First-principles data

Na2CuHgBr6 in P1 by r2SCAN+rVV10 shifted to the HSE06 gap → refractive index at 589 nm in a direction 45° from the b axis 2.04, real part of the refractive index at 589 nm with the electric field 19° off the a axis 2.25, refractive index at 589 nm at 41° to the c axis 2.34
C12H11Cl2MnN5O in Cc by r2SCAN+rVV10 shifted to the HSE06 gap → RI at 589 nm (along b) 1.63, index of refraction at 589 nm for light polarized perpendicular to the ab-plane 1.88, n (E ∥ a, λ = 589 nm) 2.10
Bi14MoO24 in I4/m by r2SCAN shifted to the HSE06 gap → ordinary index no at 589 nm (E ⊥ c) 2.39, refractive index at 589 nm for light polarized along c 2.12
Mn5VO8 in C2/m by r2SCAN+U shifted to the HSE06 gap → real part of the refractive index at 589 nm with the electric field 19° off the a axis 2.25, refractive index at 589 nm at 28° to the c axis 2.27, RI at 589 nm (along b) 2.28